| Formula | System | Theory | Remark | Bader charge of Ru (ground state) [e] | Bader charge of Ru (with the core hole, counting its charge) [e] |
|---|---|---|---|---|---|
| bare Ru(0001) | surface Ru atom (bonded to H and 9 Ru, and to Si of the adsorbate; 0.1 Å above the adsorbate-free surface's top heavy atom; one of 3 alike) beside reacted SiH3(NiPr2) (split into C6H14NSi (on Ru) and 3 × H (on Ru)), coverage 0.99 per nm² | r²SCAN on r²SCAN+rVV10 geometries | other products may be lower | -0.19 | -0.47 |